Computed values

Formula	System	Theory	Remark	BE(Mo 3d5/2) relative to the Fermi edge with single-line experimental calibration [eV]	Mo 3d5/2 binding energy shift relative to the substrate peak [eV]	ΔBE_initial(Mo 3d5/2) vs. substrate peak [eV]	Mo 3d5/2 final-state shift vs. the substrate line [eV]
adsorbate-free Mo(110)	surface Mo atom (bonded to 10 Mo, and to 4 C of the adsorbate; 0.2 Å above the adsorbate-free surface's top heavy atom) beside intact adsorbed CpH, coverage 0.89 per nm²	r2SCAN ΔSCF on r2SCAN+rVV10 geometries	its lab check passed, but had no case like this	228.02	0.12	0.12	0.00